Simulation summary

* clean W(110) surface, TaCl5 adsorbed on a full inhibitor layer of aniline (bound by aniline → C6H6N* + ½ H2; 2.7 per nm²), 1.48 nm² of surface per supercell: r2SCAN+rVV10 shortest distance from the molecule's Cl to an inhibitor's H 2.25 Å, shortest distance from the molecule's Ta to an inhibitor's C 2.38 Å, height of the precursor Ta atom above the topmost heavy atom of the undisturbed layer -0.1 Å, sum of the Bader net atomic charges over the adsorbed molecule -0.38 e